Calculated properties

When a sheet of CdI2-type HfSe₂ (2L) is calculated with PBE+D3(BJ), the average nearest-neighbor distance ⟨dNN⟩ is 2.669 Å, the z_max − z_min of the atomic positions is 9.266 Å and the average interlayer spacing is 6.101 Å. We ran PET-MAD-S 1.6 (machine-learned potential) on a neutral tungsten vacancy in hexagonal ordered W₀.₂₅Mo₀.₇₅N in P6̄m2 (32-atom supercell, elemental reference states) and found that its formation energy E_f is -0.2 eV. We ran r²SCAN+D3(BJ) on an antimony dopant on a selenium site (site 5 of 7) in monoclinic ordered AlSe₀.₈₇₅S₀.₁₂₅ in Pm (1 in every 14 substituted) and found that its calculated largest energy gap near the Fermi level is 1.126 eV and its calculated ε(lowest unoccupied) − ε(highest occupied) is 0.000 eV. We ran SCAN on an antimony dopant on a magnesium site (next to 1 S and 3 Se) in trigonal Mg₃SSeTe in P3m1 (1 in every 12 substituted) and found that its maximum local spin moment is 0.261 Bohr magnetons. When a lead dopant on a platinum site in CaF2-type PtGa₂ (1 in every 8 substituted) is calculated with MACE-MPA-0 (machine-learned potential), the energy of substitution is 2.4 eV. We ran DFT-PBEsol on Se substituting for As (site 1 of 4) in GaAlAs2 in Cm (under -0.8% of biaxial strain in the (100) plane ({0001} on the underlying hexagonal axes), 25% Se) and found that its b-axis lattice constant is 3.983 Å, its unit-cell parameter c is 6.884 Å, its average distance from the dopant site to its 4 nearest neighbors is 2.533 Å and its lattice volume change on a per-atom basis is 2.336 %. When a (1 0 0)-oriented monoclinic CaMgH₄ surface in P2₁/m (film thickness 17.3 Å) is calculated with DFT (LDA), the E_vac − E_CBM is 3.2 eV. When a sheet of tetragonal MgSn₃O₄ in I4mm (1 layer thick) is calculated with DFT (LDA) (remark: doubtful: it includes the strain energy of another functional's geometry), the ΔHf is -1.7 eV per atom. We ran PET-OMat-S (machine-learned potential) on monoclinic Li₄CuFeCl₈ in C2/m and found that its incompressibility is 31 GPa. We ran hybrid DFT (HSE06) on rhombohedral CoNiO₃ in R3c and found that its calculated bandgap is 0.0 eV. We ran DFT-PBEsol on the (110) surface of Ti2ZrCN2 in I4/mmm (6.6 Å film) and found that its surface formation energy is 1.3 J m⁻². When Mg3STe2 in C2/m is calculated with PET-OMat-S (machine-learned potential), the G_Hill is 32.54 GPa, the E_Hill is 80.94 GPa, the highest Γ-point phonon frequency of the simulation cell is 309.7 cm-1, the Poisson's ratio νH in the Hill approximation is 0.244, the longitudinal sound speed in the polycrystalline material is 4.777 km s⁻¹ and the transverse elastic wave velocity in the polycrystal is 2.781 km s⁻¹. Measurements on Cu (Fm-3m) find a mean surface energy of 1.72 J/m² (at melting point). We ran PET-OMat-S (machine-learned potential) on a (0001)-oriented hcp Cu surface (film thickness 19.1 Å) and found that its surface formation energy is 1.4 J m⁻². We ran PBE+D3 on the (11-20) surface of 6R-CaSi2 in R-3m (3.9 Å film) and found that its density of states within about 0.2 eV of the Fermi energy is 0.473 states/eV per atom. We ran HSE06@PBE on a (1 1 0)-oriented CdGeP₂ chalcopyrite surface (film thickness 4.0 Å) and found that its valence band maximum below the vacuum level is 6.0 eV. We ran DFT-PBEsol on a (112̄0)-oriented rhombohedral ordered In₀.₅Ga₀.₅P₀.₅Sb₀.₅ surface in R3m (film thickness 4.2 Å) and found that its surface formation energy is 0.3 J m⁻².